compound & space group & case & functional & remark & result \\
\hline
4H-carborundum & - & Cu substituting for Si, at a hexagonal (h) Si lattice site, total spin moment 2 μB in the +1 charge state and 3 μB in the 0 charge state & r²SCAN & the spin is unsure; one charge would lose its carrier to a band; this method missed its lab check & (+1/0) thermodynamic transition level above the valence band edge -0.02 eV; donor ionization energy (+1/0) 2.62 eV \\
N on S's site in free-standing monolayer WSSe (Janus 2H) & - & - & HSE & such values missed their lab check & (+1/0) thermodynamic transition level above the valence band edge -0.05 eV; donor ionization energy (+1/0) 2.29 eV; Fermi-level position of the +1/0 charge-state transition, with the vacuum level as zero -5.87 eV; acceptor ionization energy (0/-1) 1.00 eV; (0/-1) thermodynamic transition level below the conduction band edge 1.23 eV; Fermi-level position of the 0/-1 charge-state transition, with the vacuum level as zero -4.81 eV \\
vacancy of W in free-standing monolayer WS2 (2H) under 2% biaxial compression & - & - & r2SCAN+rVV10 & such values missed their lab check & (-1/-2) thermodynamic transition level above the valence band edge 2.21 eV; (-1/-2) thermodynamic transition level below the conduction band edge -0.10 eV; Fermi-level position of the -1/-2 charge-state transition, with the vacuum level as zero -3.66 eV \\
alpha-Al2O3 & R-3c & Fe on Al's site, net spin 2 μB at charge +1 and 3 μB at charge 0, in a metastable form at charge 0 & HSE & a lower electronic state was found & (+1/0) thermodynamic transition level above the valence band edge 2.03 eV; donor ionization energy (+1/0) 6.08 eV \\
c-diindium trioxide & - & N substituting for O neighboring H in an interstitial position, most stable configuration of each charge state & HSE & the pair may not be bound; not checked against measurements & (+3/0) thermodynamic transition level above the valence band edge 1.08 eV; pressure coefficient of the (+3/0) charge transition level with respect to the valence band edge -22 meV/GPa; pressure dependence of the (+3/0) level depth below E$_{C}$, d(E$_{C}$ − E$_{T}$)/dP 59 meV/GPa \\
cubic yttrium sesquioxide & #206 & Hf substituting for Y, most stable configuration of each charge state & HSE & its two charges lie on unlike sites or axes; not checked against measurements & acceptor ionization energy (0/-1) 5.48 eV; pressure coefficient of the (0/-1) charge transition level with respect to the valence band edge 29 meV/GPa; pressure dependence of the (0/-1) level depth below E$_{C}$, d(E$_{C}$ − E$_{T}$)/dP 0 meV/GPa \\
wurtzite zinc monoxide & - & Ce substituting for Zn & HSE & less sure for a partly filled d or f shell; the host's gap may be too narrow; not checked against measurements & (+2/+1) thermodynamic transition level above the valence band edge 1.38 eV; (+2/+1) thermodynamic transition level below the conduction band edge 1.17 eV \\
MgO & Fm-3m & interstitial Pt & r2SCAN with HSE06 band edges & a lower state may be missing; the guest may have taken a host atom's site; spin-orbit coupling matters here, and is left out; less sure for a partly filled d or f shell; an unsure finite-size correction; the host's gap may be too narrow & (+4/+2) thermodynamic transition level above the valence band edge 0.80 eV; (+4/+2) thermodynamic transition level below the conduction band edge 5.74 eV \\
polar orthorhombic zirconium(IV) oxide & - & Re substituting for Zr & r2SCAN with HSE06 band edges & spin-orbit coupling matters here, and is left out; less sure for a partly filled d or f shell; the host's gap may be too narrow & acceptor ionization energy (0/-1) 4.17 eV; (0/-1) thermodynamic transition level below the conduction band edge 1.33 eV \\
additional molybdenum atom in the amorphous Zr$_{2}$Al$_{2}$O$_{7}$ matrix & - & mean of per-cell minimum-energy sites & HSE06 on r2SCAN geometries & not checked against measurements; a learned potential made the glass; an electronic state is unsure & (+2/0) thermodynamic transition level above the valence band edge 4.04 eV \\
m-hafnium(IV) oxide & - & H substituting for O, 4e Wyckoff site with mixed coordination by hafnium (3) and oxygen (1), ⟨d⟩ = 2.19 Å over all neighbours & HSE & a charge may not be stable; the host's gap may be too narrow; this method missed its lab check & (+1/0) thermodynamic transition level above the valence band edge 5.26 eV; donor ionization energy (+1/0) 0.42 eV; acceptor ionization energy (0/-1) 5.41 eV; (0/-1) thermodynamic transition level below the conduction band edge 0.27 eV \\
CuAu-ordered GaAlAs$_{2}$ & - & C in an interstitial position, atomically ordered alloy & r2SCAN with HSE06 band edges & a lower state may be missing; a charge may not be stable & acceptor ionization energy (0/-1) 1.35 eV; (0/-1) thermodynamic transition level below the conduction band edge 0.49 eV; (-1/-2) thermodynamic transition level above the valence band edge 1.43 eV; (-1/-2) thermodynamic transition level below the conduction band edge 0.42 eV \\
N on O's site in amorphous InGaZnO4 of low density (5.24 g/cm³) & - & mean over sites & HSE & a learned potential made the glass; not checked against measurements, and a related check on crystals missed & (+1/-1) thermodynamic transition level above the valence band edge 1.46 eV \\
interstitial O in amorphous In-Ga-Zn oxide (In:Ga:Zn = 2:1:1) & - & at a site where it rests at charge 0 as a peroxide ion, with O bonded to Ga at 2.09 Å, In at 2.29 Å, and O bonded to In at 2.18 Å, In at 2.19 Å & HSE & a learned potential made the glass; not checked against measurements, and a related check on crystals missed; one site in one model & (0/-2) thermodynamic transition level above the valence band edge 1.55 eV \\
greenockite (cadmium monosulfide) & - & C substituting for S & HSE & a charge may not be stable & (-1/-2) thermodynamic transition level above the valence band edge 2.01 eV; (-1/-2) thermodynamic transition level below the conduction band edge 0.21 eV \\
diamond (carbon) & - & substitutional Y, most stable configuration of each charge state & DD-r2SCAN & - & acceptor ionization energy (0/-1) 2.51 eV; pressure coefficient of the (0/-1) charge transition level with respect to the valence band edge 2 meV/GPa; pressure dependence of the (0/-1) level depth below E$_{C}$, d(E$_{C}$ − E$_{T}$)/dP 3 meV/GPa \\